Relaxed structures from a DFT study of these cases:
- tetrakis(dimethylamido)hafnium adsorbed on a full inhibitor layer of butyltrihydroxysilane (bound by Si(nBu)(OH)3 → SiC4H11O3* + ½ H2; 5.4 per nm²) on bare W(110)
- the reaction [C4H11O3Si]H* + Hf(NMe2)4 → [C4H11O3Si]Hf(NMe2)3* + HNMe2 (Hf(NMe2)4 = tetrakis(dimethylamido)hafnium) at a full inhibitor layer of butyltrihydroxysilane (bound by Si(nBu)(OH)3 → SiC4H11O3* + ½ H2; 5.4 per nm²) on bare W(110)
- the reaction Hf(NMe2)4 → C8H23HfN4* + H* (by C-H scission; Hf(NMe2)4 = tetrakis(dimethylamido)hafnium) at a full inhibitor layer of butyltrihydroxysilane (bound by Si(nBu)(OH)3 → SiC4H11O3* + ½ H2; 5.4 per nm²) on bare W(110)
- the reaction Hf(NMe2)4 → Hf(NMe2)3* + NMe2* (Hf(NMe2)4 = tetrakis(dimethylamido)hafnium) at a full inhibitor layer of butyltrihydroxysilane (bound by Si(nBu)(OH)3 → SiC4H11O3* + ½ H2; 5.4 per nm²) on bare W(110)
- tetrakis(dimethylamido)hafnium adsorbed on a full inhibitor layer of butyltrihydroxysilane (bound by Si(nBu)(OH)3 → SiC4H11O3* + ½ H2; 5.4 per nm²), less one molecule per cell, on bare W(110)
- the reaction [C4H10O3Si]H* + Hf(NMe2)4 → [C4H10O3Si]Hf(NMe2)3* + HNMe2 (Hf(NMe2)4 = tetrakis(dimethylamido)hafnium) at a full inhibitor layer of butyltrihydroxysilane (bound by Si(nBu)(OH)3 → SiC4H11O3* + ½ H2; 5.4 per nm²), less one molecule per cell, on bare W(110)
- the reaction Hf(NMe2)4 → C8H23HfN4* + H* (by C-H scission; Hf(NMe2)4 = tetrakis(dimethylamido)hafnium) at a full inhibitor layer of butyltrihydroxysilane (bound by Si(nBu)(OH)3 → SiC4H11O3* + ½ H2; 5.4 per nm²), less one molecule per cell, on bare W(110)
- the reaction Hf(NMe2)4 → Hf(NMe2)3* + NMe2* (Hf(NMe2)4 = tetrakis(dimethylamido)hafnium) at a full inhibitor layer of butyltrihydroxysilane (bound by Si(nBu)(OH)3 → SiC4H11O3* + ½ H2; 5.4 per nm²), less one molecule per cell, on bare W(110)

They can include metastable forms and reference structures, such as a clean host or a free molecule. Learned potentials proposed many of the starting structures, and made any amorphous part.

A slab (C34H94HfN3O21Si7W84), relaxed in r2SCAN+rVV10 with the first 42 atoms held:
244
Lattice="12.9382 0 0 -5.9863 11.47 0 0 0 35" pbc="T T F"
W 3.862 0.273 6
W 11.586 0.819 6
W 6.373 1.365 6
W 1.159 1.912 6
W 8.883 2.458 6
W 3.669 3.004 6
W -1.545 3.55 6
W 6.179 4.096 6
W 0.965 4.643 6
W 8.69 5.189 6
W 3.476 5.735 6
W -1.738 6.281 6
W 5.986 6.827 6
W 0.772 7.374 6
W 8.497 7.92 6
W 3.283 8.466 6
W -1.931 9.012 6
W 5.793 9.558 6
W 0.579 10.104 6
W -4.635 10.651 6
W 3.09 11.197 6
W 0 0 8.235
W 7.724 0.546 8.235
W 2.51 1.092 8.235
W 10.235 1.639 8.235
W 5.021 2.185 8.235
W -0.193 2.731 8.235
W 7.531 3.277 8.235
W 2.317 3.823 8.235
W 10.042 4.37 8.235
W 4.828 4.916 8.235
W -0.386 5.462 8.235
W 7.338 6.008 8.235
W 2.124 6.554 8.235
W -3.09 7.101 8.235
W 4.635 7.647 8.235
W -0.579 8.193 8.235
W 7.145 8.739 8.235
W 1.931 9.285 8.235
W -3.283 9.832 8.235
W 4.441 10.378 8.235
W -0.772 10.924 8.235
W 3.844 0.258 10.471
W 11.588 0.809 10.454
W 6.383 1.367 10.46
W 1.17 1.923 10.463
W 8.896 2.466 10.466
W 3.675 3.001 10.46
W -1.533 3.551 10.473
W 6.188 4.097 10.462
W 0.978 4.657 10.466
W 8.699 5.19 10.474
W 3.48 5.736 10.466
W -1.739 6.278 10.48
W 5.984 6.831 10.46
W 0.761 7.375 10.472
W 8.5 7.927 10.488
W 3.273 8.474 10.457
W -1.95 8.996 10.489
W 5.779 9.552 10.457
W 0.568 10.1 10.464
W -4.638 10.644 10.477
W 3.09 11.202 10.483
W -0.009 0.016 12.595
W 7.741 0.562 12.617
W 5.045 2.152 12.6
W -0.157 2.71 12.573
W 4.848 4.89 12.63
W 7.284 6.015 12.63
W 2.149 6.567 12.637
W 7.111 8.786 12.645
W -0.783 10.9 12.62
W 2.519 1.077 12.656
W 10.276 1.679 12.715
W 7.54 3.304 12.692
W 2.353 3.796 12.682
W 10.081 4.378 12.662
W -0.313 5.426 12.685
W -3.135 7.094 12.738
W 4.623 7.657 12.673
W -0.64 8.155 12.656
W 1.878 9.277 12.687
W 4.412 10.415 12.658
W -3.326 9.84 12.784
O 10.209 1.77 14.817
O 7.389 3.234 14.79
O 7.108 6.165 14.839
O 2.302 6.564 14.847
O 4.658 7.555 14.757
O 1.757 9.321 14.784
O -0.574 10.906 14.849
O 7.845 0.705 14.95
O 5.134 2.015 14.899
O 2.492 3.861 14.879
O 10.211 4.377 14.905
O 0.145 5.092 14.937
H 8.105 6.493 14.919
O -3.483 6.887 14.884
O 7.035 8.744 14.918
O -3.361 9.919 14.928
O 4.066 10.529 14.909
H 6.77 11.267 14.896
H 7.663 1.714 14.962
H 3.938 4.293 15.004
O 4.913 4.619 14.954
H 3.232 6.917 15.023
O -0.816 8.426 14.986
H -1.726 8.826 14.994
H 3.384 9.818 15.037
H 5.683 0.349 15.071
O 2.756 1.119 15.053
H 4.204 1.738 15.132
H 7.992 8.823 15.136
H 2.318 1.983 15.219
H 10.165 3.41 15.151
Si 9.434 0.521 15.447
Si 5.926 3.389 15.441
Si 6.13 7.408 15.373
Si 0.32 9.612 15.406
H 0.426 2.215 15.455
Si 1.705 5.151 15.465
H -0.507 5.506 15.578
Si -2.905 5.731 15.846
Si -3.849 11.182 15.819
C 0.306 0.076 15.853
H 11.837 1.679 16.015
H -1.186 7.133 15.954
C -0.039 1.531 16.183
O -1.451 6.293 16.405
H 6.76 10.879 16.565
C 5.967 7.217 17.209
H 5.172 0.062 17.306
C 9.636 0.321 17.288
C 6.145 3.336 17.28
H -0.399 4.015 17.315
C 1.961 5.21 17.309
H 8.067 5.705 17.273
H 3.875 7.769 17.294
C 0.339 9.709 17.256
H 10.726 0.183 17.356
H 6.9 0.29 17.437
H 8.943 4.209 17.367
C 9.075 5.297 17.367
H 3.012 5.529 17.376
H 5.832 6.139 17.368
O -3.316 11.129 17.365
H 6.725 2.43 17.488
H 6.842 4.153 17.485
H 3.244 10.8 17.537
C 0.276 1.973 17.604
H 1.971 4.166 17.643
H -0.439 9.028 17.62
H 1.29 9.319 17.635
H 1.348 2.191 17.712
H 6.901 7.473 17.726
H 4.195 4.104 17.776
H 4.952 9.032 17.816
C 0.09 11.126 17.771
H 11.315 2.927 17.934
C 4.797 7.95 17.862
C -0.563 3.179 17.995
H 9.39 2.349 18.063
C 4.956 3.471 18.232
H 0.087 5.941 18.157
H 1.386 7.104 18.19
H 0.073 1.153 18.3
C 1.162 6.04 18.321
C 9.216 1.313 18.374
H 4.476 2.497 18.397
H 7.271 9.648 18.477
H 8.143 1.243 18.565
C 9.694 5.743 18.694
H -3.141 6.832 18.698
H -2.227 5.346 18.775
H 5.842 10.617 18.822
H -0.36 3.523 19.012
H 4.263 6.448 19.265
C 4.599 7.486 19.299
H -1.242 8.661 19.318
C 6.706 10.131 19.289
C -0.066 11.239 19.281
H 5.957 4.99 19.351
Hf -3.495 11.004 19.386
H 11.018 1.344 19.512
H 5.855 0.822 19.553
H 2.15 2.529 19.639
C 5.363 4.097 19.568
H 2.656 8.368 19.558
H -1.03 10.809 19.582
C 9.982 1.03 19.665
H 8.474 4.286 19.664
C 1.497 5.602 19.746
H 1.34 4.523 19.813
H 5.568 7.456 19.811
H 2.002 10.843 19.799
H 4.04 11.416 19.809
C 8.872 5.278 19.897
H 2.562 5.756 19.934
H 6.334 9.331 19.94
H 7.01 2.746 19.952
H 7.994 5.924 20.015
H 0.938 9.46 19.982
N -5.392 11.046 20.018
H 4.475 4.452 20.099
C 3.609 8.318 20.086
C 1 10.54 20.103
H 3.965 9.343 20.215
H -1.992 7.434 20.315
C -1.762 8.498 20.261
N -2.955 9.308 20.374
C 6.159 3.181 20.478
C 2.532 2.307 20.639
N 3.093 0.975 20.692
H -0.383 6.06 20.709
H 5.54 2.36 20.841
H 9.336 2.75 20.815
C 0.679 6.284 20.827
H 0.795 7.369 20.793
C 9.419 1.671 20.921
H 3.276 3.074 20.882
H 12.288 0.976 21.031
H 8.424 1.285 21.148
H 10.534 4.567 21.092
H 3.417 7.903 21.078
H -1.059 8.716 21.08
C -0.003 0.112 21.219
C 9.646 5.195 21.208
H 0.887 10.76 21.167
H 1.696 2.434 21.347
H 6.552 3.718 21.345
H 8.773 7.918 21.43
H -2.957 6.17 21.559
C -3.695 8.9 21.563
H 6.333 10.821 21.72
H 10.057 1.471 21.785
H 0.979 5.951 21.823
H -4.476 9.614 21.814
H 0.771 0.43 21.92
C 3.671 0.697 21.992
H 9.034 4.758 22.001
H -1.852 11.179 22.006
H 4.437 1.437 22.266
H -3.02 8.823 22.43
H 2.912 0.725 22.791
